CHC* → CH* + C* on Co(0001) / optB88-vdW//rev-vdW-DF2 (remark: the same calculation in rev-vdW-DF2 missed its lab check) / activation energy from the adsorbed reactant 1.36 eV
gaseous NI2⁺, triplet, cation of: nitrogen diiodide / ωB97X-D3(BJ) (remark: a ground state's spin is unsure) / Hirshfeld charge on N -0.10 e / Hirshfeld charge per I atom 0.55 e / Hirshfeld N$_α$ − N$_β$ for the N atom 1.04 / per-atom I Hirshfeld spin population 0.48
face-centered cubic elemental rhodium, Si at a substitutional site / r2SCAN (remark: the same calculation in PBEsol missed its lab check) / triply degenerate eigenvalue of the elastic dipole tensor (> 0 for dilatation of the crystal) -3.0 eV
electron-induced heterolytic cleavage GaFCl$_2$ → GaCl$_2$⁺ + F⁻ in the gas phase / ωB97M-V//ωB97X-D3(BJ) (remark: not checked against measurements) / minimum energy thermochemically required for the reaction at 0 K 9.93 eV
amorphous SiO$_2$ with 4.1×10¹⁴ OH/cm², reaction BuPO3H2 → O2P(OH)Bu* + H* (by O-H scission, opening one of the surface's Si-O bonds; BuPO3H2 = butylphosphonic acid), 1.45 nm² cell / ωB97M-V//r2SCAN+rVV10 (remark: not checked against measurements; one patch of a glass that a learned potential made; the slab has a lower form) / reaction energy from the separated reactants to the adsorbed products, with the surface annealed -1.48 eV
bare C54-TiSi2(001), Si atom (bonded to N and 3 C) of intact adsorbed SiMe3(NMe2), coverage 0.64 per nm² / RPBE ΔSCF on r2SCAN+rVV10 geometries (remark: its lab check passed, but had no case like this; the thin slab distorts; the surface is metastable, as it has a lower form; a bond of the surface opens; the hole is probably overscreened in this small cell) / Si 2p3/2 core-electron binding energy (CEBE) from E$_F$ on a scale anchored to one measured line 101.67 eV / Si 2p3/2 core-level shift with respect to the substrate line 2.59 eV
MoOF$_4$···CH$_3$OH precursor complex on the gas-phase protolysis pathway to MoO(CH$_3$O)F$_3$ + HF, singlet / ωB97X-D3(BJ) / scissile Mo–F bond distance 1.86 Å / bond order (Mayer) of the Mo–F bond broken on going from reactants to products 0.87 / scissile H–O bond distance 0.97 Å / bond order (Mayer) of the H–O bond broken on going from reactants to products 0.95 / d(Mo–O) for the bond formed by the reaction 2.37 Å / Mayer bond order of the new Mo–O bond made by the reaction 0.28
wurtzite AlN [P63mc], Sb on Al's site, charge -2, no free-carrier scattering, 1e20 defects/cm³, averaged over directions / HSE06 (partly with r2SCAN force constants) + T-matrix and Boltzmann transport (remark: the same calculation in r2SCAN missed its lab check on dopants that give free carriers; from a small supercell, whose images affect the defect strongly) / κ$_{lat}$ at 300 K with the defects modeled as pure mass disorder 139 W/(m K)
amorphous In-Zn oxide (In:Zn = 1:3), Zn atom (bonded to 4 O; to 5 O without the defect; 2.74 Å from the defect) at interstitial H (charge -1; as H on metal; nearest metals Zn at 1.7 Å, Zn at 1.8 Å, In at 2.7 Å, Zn at 2.7 Å and Zn at 2.9 Å) / r2SCAN (remark: not checked against measurements; a learned potential made the glass; usually not the lowest form at this charge; without the cell's charged background, about 0.2 eV higher per unit of positive charge; with the core hole its sign may differ) / initial-state ΔBE(Zn 1s) vs. the Zn mean in the defect-free film -0.25 eV / initial-state Zn 1s core-level binding energy shift relative to the same atom in the defect-free structure 0.43 eV
m-hafnium(IV) oxide, Y dopant on a Hf site, charge -1, no free-carrier scattering, 1e20 defects/cm³, averaged over directions / r2SCAN + T-matrix and Boltzmann transport (remark: this method missed its lab check on dopants that give free carriers; the host's anharmonic force constants fit less well than usual) / κ$_{lat}$ at 300 K with the defects modeled as pure mass disorder 12.6 W/(m K)
InGaZnO$_4$ (amorphous, quench rate = 3 K/ps), In atom (bonded to 6 O; 3.61 Å from the defect) at an O vacancy (charge +2; the missing O was bonded to 2 Ga and 2 Zn; nearest metals Ga at 2.1 Å, Zn at 2.2 Å, Zn at 2.3 Å, Ga at 2.3 Å and In at 3.4 Å) / r2SCAN (remark: not checked against measurements; a learned potential made the glass; without the cell's charged background, about 0.2 eV higher per unit of positive charge; with the core hole its sign may differ) / initial-state ΔBE(In 1s) vs. the In mean in the defect-free film 0.46 eV / initial-state In 1s core-level binding energy shift relative to the same atom in the defect-free structure 0.21 eV
gas-phase dissociative ionization e⁻ + SiH2MeCl → SiHMeCl + H⁺ + 2 e⁻ / ωB97M-V//ωB97X-D3(BJ) (remark: not checked against measurements) / minimum energy thermochemically required for the reaction at 0 K 17.41 eV
β-Si3N4(0001) with 6.0 NH2 and 6.0 NH per nm², etch step (*N)2(*NH)Si(OCH3) + HF(g) + H2O(g) → (*N)2SiF(OCH3)···*NH2 + H2O(g) (HF adding across the Si-N back bond (to *NH), with H2O as the proton's relay), 1.50 nm² cell / HSE06-D3(BJ)//r2SCAN+rVV10 (remark: not checked against measurements) / pre-reaction coadsorption energy of the two molecules (negative values indicate binding) -1.23 eV / energy of reaction for infinitely separated reactants and products 0.36 eV / energy change on forming the adsorbed products from the separated reactants -0.12 eV / desorption energy of the gas-phase product 0.48 eV
single Ca atom on freestanding graphene with a double vacancy / RPBE on r2SCAN+rVV10 geometries (remark: the same calculation in r2SCAN+rVV10 missed its lab check) / maximum binding energy over all sites, relative to the free atom (positive = bound) 2.31 eV / penetration transition-state energy vs. free atom 1.20 eV / most favorable site energy, adatom on the perfect sheet as reference -1.96 eV / E$_{TS}$ for penetration vs. adatom on the pristine sheet 1.55 eV
rutile tin(IV) oxide, complex of a N dopant on an O site and a missing O atom, charge +1 / r2SCAN / avg. Bader charge (2 Sn sites, 4.6 Å from defect center) 2.57 e / O Bader charge (one atom, 5.5 Å from the defect center) -1.29 e
neutral Fe atom interacting with a neutral In atom in vacuum, lowest electronic state found, classical scattering by the repulsive part of the potential, by centre-of-mass energy / scalar-relativistic LDA (remark: not checked against measurements) / momentum-transfer cross section at 100 eV 4.31 Å² / momentum-transfer cross section at 300 eV 2.67 Å² / momentum-transfer cross section at 1000 eV 1.43 Å² / momentum-transfer cross section at 3000 eV 0.769 Å²
YZnAl [P6$_3$/mmc], r2SCAN structure / r2SCAN + Boltzmann transport with a constant mean free path (remark: this method missed its lab check; the bands' parts of the mean Hall coefficient nearly cancel, so unequal scattering could change even its sign) / ordinary R$_H$ (B ∥ a, B → 0, 295 K) 2.33 ×10⁻¹⁰ m³/C / low-field ordinary Hall coefficient R$_H$ at 295 K for B ∥ c 1.07 ×10⁻¹⁰ m³/C / ordinary ⟨R$_H$⟩ (295 K, B → 0, orientation average) 1.91 ×10⁻¹⁰ m³/C
anatase cell of 8 TiO$_2$ units with 1 Al and 1 V occupying Ti positions, lowest arrangement found, stress-free / LDA (remark: the same calculation in r2SCAN+rVV10 missed its lab check; these methods wrongly put other TiO2 phases below rutile) / E − E$_{rutile}$ -1.8 meV per formula unit
reaction TiH(N(CH3)2)2Cl* + H* → Ti(N(CH3)2)2Cl* + H2* on Al-terminated γ-TiAl(110) / rev-vdW-DF2 (remark: the saddle is only one stage's, and another may be higher; DFT didn't follow the whole path) / transition-state Ti–H bond length for the bond being broken 1.82 Å / H–H distance at the transition state (forming bond) 1.16 Å / magnitude of the imaginary frequency at the transition state in the rigid-slab approximation 852 1/cm / net adsorbate charge at the transition state from Bader analysis -1.63 e / ZPE difference between transition state and initial state -0.02 eV
antipolar Pbca phase of HfO$_2$ with 6.25% of the cations replaced by Gd, another 3.12% by Ti and 1.56% of the O atoms removed for charge compensation, stress-free, one quasi-random Hf29Gd2TiO63 cell / r2SCAN+rVV10 / volume per cation 33.24 Å³
gaseous Mo(C4H6)(CO), name: (butadiene)(carbonyl)molybdenum / binary-encounter-Bethe (BEB) theory on Hartree-Fock orbitals with an ωB97M-V threshold (remark: not checked against measurements; Hartree-Fock's electronic state may differ from DFT's) / total electron-impact ionization cross section at 50 eV 18.8 Å² / total electron-impact ionization cross section at 70 eV 19.6 Å² / total electron-impact ionization cross section at 100 eV 18.9 Å² / total electron-impact ionization cross section at 200 eV 15.0 Å² / total electron-impact ionization cross section at 500 eV 8.81 Å² / total electron-impact ionization cross section at 1000 eV 5.35 Å²
product-complex minimum on the gas-phase potential energy surface for MoOF$_4$ + Si(NH$_2$)$_3$ → MoOF$_3$ + SiF(NH$_2$)$_3$, doublet; second reactant: a molecular model of a K centre, which is a threefold Si with an unpaired electron; surface modeled: silicon nitride / PW6B95-D3(BJ)//ωB97X-D3(BJ) (remark: not checked against measurements) / H(298 K) − ΣH(free reactants, 298 K) -423.4 kJ/mol
B4 zinc monoxide, Pd dopant on a Zn site, net spin 2 μB at charge 0 and 1 μB at charge -1 / DD-r2SCAN (remark: such values missed their lab check) / relaxation energy in charge state 0, from the equilibrium geometry of charge state -1 1.15 eV / Huang–Rhys factor S for relaxation in charge state 0 from the geometry of charge state -1 37 / effective harmonic phonon energy of the q = 0 potential energy curve in the 0/-1 configuration coordinate diagram 28 meV / relaxation energy in charge state -1, from the equilibrium geometry of charge state 0 1.01 eV / Huang–Rhys factor S for relaxation in charge state -1 from the geometry of charge state 0 44 / effective harmonic phonon energy of the q = -1 potential energy curve in the 0/-1 configuration coordinate diagram 20 meV
CuAu-I ordered InGaAs$_2$ [P$\bar{4}$m2], Ir dopant on a Ga site, net spin 0 μB at charge +2 and 1 μB at charge +1 / DD-r2SCAN (remark: such values missed their lab check) / PL band width W(0 K) for electron capture by the +2 state 0.11 eV
adsorbed CH$_3$CH(CH$_3$)CH$_3$ on Hf/N-terminated HfN(100) / detailed balance with unit sticking on rev-vdW-DF2 (remark: this method missed its lab check on binding energies; the program warned about an electronic state) / log10(k$_d$/s⁻¹) for desorption at 200 °C 11.6 / log10(k$_d$/s⁻¹) for desorption at 300 °C 12.2 / log10(k$_d$/s⁻¹) for desorption at 400 °C 12.6
elementary step MoCl* → Mo* + Cl* on Mo(110) in the presence of 14.3 preadsorbed Si* per nm², 1.12 nm² cell / rev-vdW-DF2 (remark: this method missed its lab check on clean surfaces' barriers; the barrier may be too high, as the path starts above the reactants' lowest state; the surface itself rearranges) / ΔE$_a$,app (covered − clean), with gas-phase reference states 0.10 eV
Si$_{0.5}$Ge$_{0.5}$(100)-(2×1) with the single dangling bond of every dimer atom passivated by H, band of the antisymmetric N-C stretch of CH3 bonded to N (mixed with the skeletal bend at Hf bonded to three N and Si; rock of CH3 bonded to N; 3 modes per cell) at the reacting site after the step Si-H* + Hf(NMe2)4 → Si-Hf(NMe2)3* + HNMe2, 1.2 nm² cell / PBEsol (remark: one random arrangement of the alloy; the product may have lower forms) / average interatomic distance in the bonds that stretch 1.443 Å
ZB indium monoarsenide, P dopant on an In site, charge +2, no free-carrier scattering, 1e20 defects/cm³ / HSE06 (partly with r2SCAN force constants) + T-matrix and Boltzmann transport (remark: the same calculation in r2SCAN missed its lab check on dopants that give free carriers; the defect's scattering is probably a little low) / lattice thermal conductivity reduction at 300 K 33 % / Δ(1/κ) at 300 K 18 m K/kW
the aqueous cleavage of the Si-H bond of SiH(SiH3)2-H (a cluster model of silicon) by HF2⁻, 1 further explicit water, etchant at 1 mol/L, associative path / ωB97M-V/SMD//B3LYP-D4 (remark: this method missed its lab check; with so few waters the separated reactants lie too high, so the etchant seems too reactive) / E$_{el}$(reactant complex) − E$_{el}$(separated reactants) -14.3 kJ/mol / TS1 electronic energy relative to the free reactants (Si-F bond forms) 12.9 kJ/mol / electronic energy of the intermediate (IM, adduct) relative to the separated-reactant asymptote 8.4 kJ/mol / electronic energy of the second transition state relative to the separated reactants (Si-F forms, Si-H breaks and H transfer) 38.8 kJ/mol / ΔE$_{elec}$ of the product complex vs. separated reactants -82.2 kJ/mol
one Y atom on free-standing monolayer 1H-NbS2 with one S vacancy in the upper face / RPBE on rev-vdW-DF2 geometries (remark: the same calculation in r2SCAN+rVV10 missed its lab check) / penetration transition-state energy vs. free atom -2.86 eV / E$_{TS}$ for penetration vs. adatom on the pristine sheet 3.54 eV
B20 cobalt monosilicide, Cd dopant on a Co site / r2SCAN (remark: not checked against measurements) / relaxation volume ΔV$_{rel}$ 12.1 Å³ / slope of the defect formation energy versus biaxial strain in the (001) plane (tensile positive) -230 meV/% / dE_f/dε (uniaxial stress ∥ [100], tensile ε > 0) -83 meV/%
reaction Si(CH3)(OCH(CH2N(CH3)2)(CH3))* → dmap* + SiCH3* on Cu(111), dmap: 1-dimethylamino-2-propoxide / rev-vdW-DF2 / transition-state Si–O bond length for the bond being broken 2.68 Å / magnitude of the imaginary frequency at the transition state in the rigid-slab approximation 97 1/cm / net adsorbate charge at the transition state from Bader analysis -0.15 e / ZPE difference between transition state and initial state -0.04 eV